DFT results

* rock-salt TiN [Fm-3m], W migration by the vacancy mechanism, path: the lowest for long-range travel, on Ti's site, paired with a vacancy of Ti: RPBE (remark: a rival form or path lies close; not checked against measurements) lowest eigenvalue of the saddle-point elastic dipole tensor relative to the orientation-averaged ground state (positive for lattice expansion) 5.0 eV, intermediate principal value of the saddle-point elastic dipole tensor relative to the orientation-averaged ground state (positive = expansive) 8.9 eV, max. principal value of the migration dipole tensor, transition state minus orientational average of the ground state (> 0 for expansion) 29.1 eV
* gas-phase dissociative electron attachment e⁻ + CuEt → Cu + C2H5⁻: CCSD(T)//ωB97X-D3(BJ) (remark: not checked against measurements) thermochemical onset at 0 K 2.54 eV